First-principles data

Compound; Symmetry; System; Theory; Energy of substitution [eV]
Zr2Si; I4/mcm, No. 140; Al atom occupying a Si lattice site (Al(Si)), on 1 of 8 sublattice sites; PET-OMat-S (machine-learned potential); 1.3
2H-MoTe2; -; Sb atom occupying a Te lattice site (Sb(Te)), on 1 of 16 sublattice sites; rev-vdW-DF2; 1.0